Relaxed structures from a DFT study of these cases, among others:
- the reaction NH2(surface) + HCl(g) → Cl(surface) + NH3(g) on GaN(10-10), with one NH2 on each top Ga and one H on each top N, after replacing 1.0 NH2 per nm² by Cl
- the reaction NH2(surface) + 1/2 Cl2(g) → Cl(surface) + 1/2 N2(g) + H2(g) on GaN(10-10), with one NH2 on each top Ga and one H on each top N, after replacing 1.0 NH2 per nm² by Cl
- the reaction NH2(surface) + HCl(g) → Cl(surface) + NH3(g) on GaN(10-10), with one NH2 on each top Ga and one H on each top N, after replacing 2.0 NH2 per nm² by Cl
- the reaction NH2(surface) + 1/2 Cl2(g) → Cl(surface) + 1/2 N2(g) + H2(g) on GaN(10-10), with one NH2 on each top Ga and one H on each top N, after replacing 2.0 NH2 per nm² by Cl
- the reaction NH2(surface) + HCl(g) → Cl(surface) + NH3(g) on GaN(10-10), with one NH2 on each top Ga and one H on each top N, after replacing 4.1 NH2 per nm² by Cl
- the reaction NH2(surface) + 1/2 Cl2(g) → Cl(surface) + 1/2 N2(g) + H2(g) on GaN(10-10), with one NH2 on each top Ga and one H on each top N, after replacing 4.1 NH2 per nm² by Cl
- the removal of one surface atom as GaCl3(g) on GaN(10-10), with one NH2 on each top Ga and one H on each top N, after replacing 4.1 NH2 per nm² by Cl
- the reaction NH2(surface) + HCl(g) → Cl(surface) + NH3(g) on GaN(10-10), with one NH2 on each top Ga and one H on each top N, after replacing 6.1 NH2 per nm² by Cl

They can include metastable forms and reference structures, such as a clean host or a free molecule. Learned potentials proposed many of the starting structures, and made any amorphous part.

The surface at one coverage (ClGa48H34N59), relaxed in r2SCAN+rVV10 with the first 72 atoms held:
142
Lattice="10.8451 0 0 -4.9375 9.0948 0 0 0 34" pbc="T T F"
H 2.153 0.94 2
H 4.947 2.454 2.001
H 7.739 3.969 2
H -0.313 5.485 2.001
H 2.476 7.003 2
H 5.271 8.517 2.001
H 4.32 0.944 2.148
H 7.113 2.458 2.148
H -0.94 3.975 2.149
H 1.854 5.49 2.149
H 4.644 7.007 2.148
H -3.407 8.523 2.148
N 1.445 0.383 2.471
N 4.237 1.899 2.471
N 7.03 3.414 2.471
N -1.023 4.93 2.472
N 1.769 6.446 2.472
N 4.561 7.962 2.471
H 8.385 1.216 3.479
H 0.332 2.733 3.479
H 3.125 4.248 3.479
H 5.918 5.764 3.479
H -2.135 7.279 3.479
H 0.656 8.796 3.479
Ga 1.394 0.711 4.309
Ga 4.186 2.227 4.309
Ga 6.979 3.743 4.309
Ga -1.074 5.258 4.31
Ga 1.718 6.775 4.31
Ga 4.51 8.29 4.309
N 8.537 0.934 4.448
N 0.484 2.45 4.448
N 3.276 3.966 4.448
N 6.068 5.481 4.448
N -1.985 6.997 4.448
N 0.807 8.513 4.448
Ga 6.809 0.778 5.312
N 3.084 0.95 5.274
Ga -1.244 2.294 5.312
N 5.876 2.466 5.274
Ga 1.548 3.81 5.312
N 8.668 3.982 5.274
Ga 4.341 5.326 5.312
N 0.615 5.498 5.275
Ga -3.712 6.841 5.312
N 3.407 7.013 5.274
Ga -0.92 8.357 5.312
N 6.199 8.529 5.274
N 7.122 0.198 7.128
Ga 2.79 1.514 7.105
N -0.93 1.714 7.127
Ga 5.582 3.03 7.106
N 1.862 3.23 7.127
Ga 8.374 4.546 7.106
N 4.654 4.745 7.127
Ga 0.321 6.062 7.106
N -3.399 6.261 7.127
Ga 3.113 7.577 7.106
N -0.607 7.777 7.128
Ga 5.905 9.093 7.105
Ga 5.421 0.001 8.048
N 1.697 0.198 8.031
Ga 8.213 1.517 8.047
N 4.489 1.714 8.031
Ga 0.16 3.033 8.048
N 7.282 3.229 8.032
Ga 2.952 4.549 8.048
N -0.771 4.745 8.032
Ga 5.745 6.064 8.048
N 2.021 6.261 8.031
Ga -2.309 7.58 8.048
N 4.813 7.777 8.031
Ga 1.393 0.758 9.863
N 8.521 0.957 9.878
Ga 4.186 2.274 9.865
N 0.466 2.474 9.876
Ga 6.978 3.791 9.864
N 3.258 3.988 9.876
Ga -1.077 5.303 9.866
N 6.049 5.504 9.876
Ga 1.716 6.821 9.864
N -2.004 7.018 9.88
Ga 4.511 8.336 9.864
N 0.787 8.537 9.883
Ga 6.825 0.761 10.797
N 3.094 0.953 10.787
Ga -1.232 2.276 10.804
N 5.887 2.47 10.786
Ga 1.558 3.79 10.799
N 8.676 3.986 10.788
Ga 4.35 5.305 10.799
N 0.623 5.504 10.79
Ga 7.139 6.819 10.804
N 3.414 7.018 10.783
Ga -0.916 8.333 10.801
N -4.634 8.534 10.782
Ga 10.83 0.015 12.604
N 7.13 0.201 12.635
Ga 2.77 1.535 12.604
N -0.92 1.724 12.626
Ga 5.582 3.056 12.606
N 1.865 3.238 12.625
Ga 8.362 4.557 12.611
N 4.661 4.75 12.623
Ga 0.313 6.068 12.613
N -3.398 6.26 12.628
Ga 3.114 7.589 12.607
N -0.607 7.774 12.647
Ga 5.431 0.003 13.515
N 1.708 0.172 13.483
N 4.499 1.694 13.474
N 7.3 3.188 13.494
N -0.764 4.718 13.49
N 2.037 6.228 13.485
N 4.83 7.741 13.474
Ga 8.26 1.477 13.615
Ga 0.19 3.008 13.597
Ga 2.988 4.512 13.59
Ga 5.768 6.038 13.599
Ga -2.301 7.545 13.607
H 1.494 0.516 14.426
H 4.297 2.018 14.427
H 7.08 3.53 14.436
H -0.98 5.071 14.429
H 1.875 6.56 14.438
H 4.606 8.155 14.395
N 8.762 0.774 15.27
N 0.579 2.423 15.341
N 3.367 3.888 15.323
N 6.111 5.383 15.331
N -2.011 6.905 15.354
H 9.612 1.183 15.645
H 1.551 2.612 15.577
H 4.327 4.112 15.582
H 7.079 5.548 15.597
H -1.14 7.273 15.727
Cl 0.834 8.603 15.658
H 8.054 0.721 15.99
H -2.727 7.227 15.998
H 0.019 2.849 16.071
H 2.774 4.261 16.057
H 5.541 5.807 16.056

The surface at one coverage (Cl2Ga48H32N58), relaxed in r2SCAN+rVV10 with the first 72 atoms held:
140
Lattice="10.8451 0 0 -4.9375 9.0948 0 0 0 34" pbc="T T F"
H 2.153 0.94 2
H 4.947 2.454 2.001
H 7.739 3.969 2
H -0.313 5.485 2.001
H 2.476 7.003 2
H 5.271 8.517 2.001
H 4.32 0.944 2.148
H 7.113 2.458 2.148
H -0.94 3.975 2.149
H 1.854 5.49 2.149
H 4.644 7.007 2.148
H -3.407 8.523 2.148
N 1.445 0.383 2.471
N 4.237 1.899 2.471
N 7.03 3.414 2.471
N -1.023 4.93 2.472
N 1.769 6.446 2.472
N 4.561 7.962 2.471
H 8.385 1.216 3.479
H 0.332 2.733 3.479
H 3.125 4.248 3.479
H 5.918 5.764 3.479
H -2.135 7.279 3.479
H 0.656 8.796 3.479
Ga 1.394 0.711 4.309
Ga 4.186 2.227 4.309
Ga 6.979 3.743 4.309
Ga -1.074 5.258 4.31
Ga 1.718 6.775 4.31
Ga 4.51 8.29 4.309
N 8.537 0.934 4.448
N 0.484 2.45 4.448
N 3.276 3.966 4.448
N 6.068 5.481 4.448
N -1.985 6.997 4.448
N 0.807 8.513 4.448
Ga 6.809 0.778 5.312
N 3.084 0.95 5.274
Ga -1.244 2.294 5.312
N 5.876 2.466 5.274
Ga 1.548 3.81 5.312
N 8.668 3.982 5.274
Ga 4.341 5.326 5.312
N 0.615 5.498 5.275
Ga -3.712 6.841 5.312
N 3.407 7.013 5.274
Ga -0.92 8.357 5.312
N 6.199 8.529 5.274
N 7.122 0.198 7.128
Ga 2.79 1.514 7.105
N -0.93 1.714 7.127
Ga 5.582 3.03 7.106
N 1.862 3.23 7.127
Ga 8.374 4.546 7.106
N 4.654 4.745 7.127
Ga 0.321 6.062 7.106
N -3.399 6.261 7.127
Ga 3.113 7.577 7.106
N -0.607 7.777 7.128
Ga 5.905 9.093 7.105
Ga 5.421 0.001 8.048
N 1.697 0.198 8.031
Ga 8.213 1.517 8.047
N 4.489 1.714 8.031
Ga 0.16 3.033 8.048
N 7.282 3.229 8.032
Ga 2.952 4.549 8.048
N -0.771 4.745 8.032
Ga 5.745 6.064 8.048
N 2.021 6.261 8.031
Ga -2.309 7.58 8.048
N 4.813 7.777 8.031
Ga 1.393 0.756 9.866
N 8.518 0.957 9.873
Ga 4.186 2.275 9.864
N 0.465 2.47 9.879
Ga 6.979 3.787 9.866
N 3.255 3.989 9.882
Ga -1.076 5.306 9.863
N 6.051 5.502 9.88
Ga 1.72 6.82 9.866
N -2.004 7.022 9.88
Ga 4.509 8.339 9.863
N 0.791 8.534 9.877
Ga 6.821 0.759 10.802
N 3.095 0.957 10.79
Ga 9.607 2.273 10.801
N 5.883 2.47 10.785
Ga 1.552 3.786 10.799
N -2.166 3.989 10.785
Ga 4.353 5.306 10.802
N 0.624 5.5 10.785
Ga 7.139 6.82 10.8
N 3.422 7.018 10.783
Ga -0.906 8.34 10.795
N 6.208 8.533 10.789
Ga 10.821 0.015 12.61
N 7.133 0.206 12.619
Ga 2.793 1.529 12.613
N 9.913 1.716 12.622
Ga 5.581 3.034 12.613
N 1.862 3.224 12.642
Ga 8.363 4.553 12.611
N 4.657 4.74 12.637
Ga 0.311 6.078 12.607
N -3.397 6.263 12.636
Ga 3.111 7.603 12.605
N -0.604 7.782 12.629
N 1.704 0.18 13.476
N 4.514 1.667 13.493
N 7.296 3.196 13.477
Ga 2.955 4.549 13.522
N -0.757 4.716 13.482
N 2.037 6.235 13.463
Ga -2.3 7.581 13.518
N 4.832 7.739 13.494
Ga 8.236 1.493 13.601
Ga 0.173 2.988 13.604
Ga 5.772 6.018 13.627
Ga 0.535 9.044 13.613
H 1.5 0.501 14.43
H 4.345 1.995 14.447
H 7.078 3.611 14.399
H -0.923 5.042 14.438
H 1.819 6.628 14.396
H 4.61 8.073 14.438
N 8.571 0.871 15.341
N 0.448 2.332 15.341
N 6.207 5.285 15.287
N 1.029 8.329 15.257
H 9.548 0.991 15.595
H 1.881 8.728 15.639
H 1.317 2.684 15.732
Cl 3.259 3.997 15.654
Cl -1.967 7.13 15.66
H 6.845 5.854 15.829
H 5.405 5.067 15.864
H -0.274 2.637 15.987
H 0.322 8.25 15.974
H 8.03 1.335 16.063

The surface at one coverage (Cl4Ga48H28N56), relaxed in r2SCAN+rVV10 with the first 72 atoms held:
136
Lattice="10.8451 0 0 -4.9375 9.0948 0 0 0 34" pbc="T T F"
H 2.153 0.94 2
H 4.947 2.454 2.001
H 7.739 3.969 2
H -0.313 5.485 2.001
H 2.476 7.003 2
H 5.271 8.517 2.001
H 4.32 0.944 2.148
H 7.113 2.458 2.148
H -0.94 3.975 2.149
H 1.854 5.49 2.149
H 4.644 7.007 2.148
H -3.407 8.523 2.148
N 1.445 0.383 2.471
N 4.237 1.899 2.471
N 7.03 3.414 2.471
N -1.023 4.93 2.472
N 1.769 6.446 2.472
N 4.561 7.962 2.471
H 8.385 1.216 3.479
H 0.332 2.733 3.479
H 3.125 4.248 3.479
H 5.918 5.764 3.479
H -2.135 7.279 3.479
H 0.656 8.796 3.479
Ga 1.394 0.711 4.309
Ga 4.186 2.227 4.309
Ga 6.979 3.743 4.309
Ga -1.074 5.258 4.31
Ga 1.718 6.775 4.31
Ga 4.51 8.29 4.309
N 8.537 0.934 4.448
N 0.484 2.45 4.448
N 3.276 3.966 4.448
N 6.068 5.481 4.448
N -1.985 6.997 4.448
N 0.807 8.513 4.448
Ga 6.809 0.778 5.312
N 3.084 0.95 5.274
Ga -1.244 2.294 5.312
N 5.876 2.466 5.274
Ga 1.548 3.81 5.312
N 8.668 3.982 5.274
Ga 4.341 5.326 5.312
N 0.615 5.498 5.275
Ga -3.712 6.841 5.312
N 3.407 7.013 5.274
Ga -0.92 8.357 5.312
N 6.199 8.529 5.274
N 7.122 0.198 7.128
Ga 2.79 1.514 7.105
N -0.93 1.714 7.127
Ga 5.582 3.03 7.106
N 1.862 3.23 7.127
Ga 8.374 4.546 7.106
N 4.654 4.745 7.127
Ga 0.321 6.062 7.106
N -3.399 6.261 7.127
Ga 3.113 7.577 7.106
N -0.607 7.777 7.128
Ga 5.905 9.093 7.105
Ga 5.421 0.001 8.048
N 1.697 0.198 8.031
Ga 8.213 1.517 8.047
N 4.489 1.714 8.031
Ga 0.16 3.033 8.048
N 7.282 3.229 8.032
Ga 2.952 4.549 8.048
N -0.771 4.745 8.032
Ga 5.745 6.064 8.048
N 2.021 6.261 8.031
Ga -2.309 7.58 8.048
N 4.813 7.777 8.031
Ga 1.39 0.754 9.866
N 8.52 0.952 9.878
Ga 4.192 2.275 9.866
N 0.467 2.472 9.88
Ga 6.982 3.782 9.872
N 3.255 3.986 9.88
Ga -1.079 5.301 9.866
N 6.051 5.499 9.879
Ga 1.723 6.823 9.866
N -2.002 7.019 9.88
Ga 4.514 8.33 9.872
N 0.786 8.533 9.88
Ga 6.818 0.761 10.792
N 3.094 0.957 10.788
Ga 9.607 2.275 10.792
N 5.88 2.468 10.786
Ga 1.555 3.793 10.784
N -2.16 3.991 10.786
Ga 4.349 5.309 10.792
N 0.625 5.504 10.788
Ga 7.138 6.823 10.792
N 3.411 7.015 10.786
Ga -0.914 8.34 10.784
N -4.629 8.538 10.786
N 7.126 0.19 12.627
Ga 2.783 1.53 12.604
N 9.918 1.706 12.627
Ga 5.643 3.057 12.645
N 1.86 3.23 12.64
Ga 8.321 4.51 12.645
N 4.657 4.737 12.627
Ga 0.314 6.078 12.604
N 7.449 6.253 12.627
Ga 3.175 7.604 12.645
N -0.609 7.777 12.64
Ga 5.852 9.058 12.645
Ga 5.436 0 13.514
N 1.711 0.178 13.474
Ga 8.18 1.577 13.509
N 4.501 1.692 13.474
Ga 0.152 3.019 13.513
N 7.289 3.219 13.546
Ga 2.967 4.547 13.514
N -0.757 4.725 13.474
Ga 5.711 6.124 13.509
N 2.032 6.239 13.474
Ga -2.317 7.566 13.513
N 4.82 7.766 13.546
H 1.554 0.466 14.442
H 4.345 1.98 14.442
H -0.914 5.013 14.442
H 1.876 6.528 14.442
H 6.644 4.406 14.989
H 4.175 8.955 14.991
N 8.635 0.741 15.266
N 6.166 5.287 15.266
Cl 0.381 2.474 15.652
Cl 3.301 4.059 15.652
Cl -2.088 7.022 15.652
Cl 0.832 8.607 15.652
H 7.804 0.507 15.807
H 9.284 1.31 15.806
H 5.336 5.054 15.807
H 6.817 5.856 15.805

The surface at one coverage (Cl6Ga48H24N54), relaxed in r2SCAN+rVV10 with the first 72 atoms held:
132
Lattice="10.8451 0 0 -4.9375 9.0948 0 0 0 34" pbc="T T F"
H 2.153 0.94 2
H 4.947 2.454 2.001
H 7.739 3.969 2
H -0.313 5.485 2.001
H 2.476 7.003 2
H 5.271 8.517 2.001
H 4.32 0.944 2.148
H 7.113 2.458 2.148
H -0.94 3.975 2.149
H 1.854 5.49 2.149
H 4.644 7.007 2.148
H -3.407 8.523 2.148
N 1.445 0.383 2.471
N 4.237 1.899 2.471
N 7.03 3.414 2.471
N -1.023 4.93 2.472
N 1.769 6.446 2.472
N 4.561 7.962 2.471
H 8.385 1.216 3.479
H 0.332 2.733 3.479
H 3.125 4.248 3.479
H 5.918 5.764 3.479
H -2.135 7.279 3.479
H 0.656 8.796 3.479
Ga 1.394 0.711 4.309
Ga 4.186 2.227 4.309
Ga 6.979 3.743 4.309
Ga -1.074 5.258 4.31
Ga 1.718 6.775 4.31
Ga 4.51 8.29 4.309
N 8.537 0.934 4.448
N 0.484 2.45 4.448
N 3.276 3.966 4.448
N 6.068 5.481 4.448
N -1.985 6.997 4.448
N 0.807 8.513 4.448
Ga 6.809 0.778 5.312
N 3.084 0.95 5.274
Ga -1.244 2.294 5.312
N 5.876 2.466 5.274
Ga 1.548 3.81 5.312
N 8.668 3.982 5.274
Ga 4.341 5.326 5.312
N 0.615 5.498 5.275
Ga -3.712 6.841 5.312
N 3.407 7.013 5.274
Ga -0.92 8.357 5.312
N 6.199 8.529 5.274
N 7.122 0.198 7.128
Ga 2.79 1.514 7.105
N -0.93 1.714 7.127
Ga 5.582 3.03 7.106
N 1.862 3.23 7.127
Ga 8.374 4.546 7.106
N 4.654 4.745 7.127
Ga 0.321 6.062 7.106
N -3.399 6.261 7.127
Ga 3.113 7.577 7.106
N -0.607 7.777 7.128
Ga 5.905 9.093 7.105
Ga 5.421 0.001 8.048
N 1.697 0.198 8.031
Ga 8.213 1.517 8.047
N 4.489 1.714 8.031
Ga 0.16 3.033 8.048
N 7.282 3.229 8.032
Ga 2.952 4.549 8.048
N -0.771 4.745 8.032
Ga 5.745 6.064 8.048
N 2.021 6.261 8.031
Ga -2.309 7.58 8.048
N 4.813 7.777 8.031
Ga 1.395 0.757 9.867
N 8.518 0.955 9.876
Ga 4.187 2.273 9.867
N 0.465 2.471 9.876
Ga 6.979 3.788 9.867
N 3.257 3.986 9.876
Ga -1.074 5.304 9.867
N 6.049 5.502 9.876
Ga 1.718 6.82 9.867
N -2.004 7.018 9.876
Ga 4.51 8.336 9.867
N 0.789 8.534 9.876
Ga 6.818 0.757 10.794
N 3.095 0.955 10.791
Ga 9.61 2.273 10.794
N 5.887 2.471 10.791
Ga 1.557 3.789 10.794
N 8.679 3.986 10.791
Ga 4.349 5.305 10.794
N 0.626 5.503 10.791
Ga 7.141 6.821 10.794
N 3.418 7.018 10.791
Ga -0.912 8.336 10.794
N 6.21 8.534 10.791
Ga 10.838 0.011 12.62
N 7.124 0.194 12.623
Ga 2.784 1.527 12.62
N 9.916 1.709 12.623
Ga 5.577 3.043 12.62
N 1.863 3.225 12.623
Ga 8.369 4.559 12.62
N 4.655 4.741 12.623
Ga 0.316 6.074 12.62
N 7.447 6.257 12.623
Ga 3.108 7.59 12.62
N -0.606 7.773 12.623
N 1.717 0.163 13.484
N 4.51 1.679 13.482
N 7.302 3.195 13.484
N -0.751 4.711 13.482
N 2.041 6.226 13.484
N 4.833 7.742 13.482
Ga 8.228 1.488 13.567
Ga 0.175 3.005 13.566
Ga 2.968 4.519 13.567
Ga 5.759 6.036 13.566
Ga -2.293 7.551 13.567
Ga 0.499 9.068 13.566
H 1.548 0.475 14.446
H 4.34 1.991 14.444
H 7.133 3.506 14.446
H -0.92 5.022 14.444
H 1.872 6.539 14.446
H 4.664 8.054 14.444
Cl 8.55 0.895 15.613
Cl 0.492 2.422 15.615
Cl 3.29 3.925 15.612
Cl 6.075 5.453 15.615
Cl -1.972 6.959 15.613
Cl 0.816 8.483 15.614
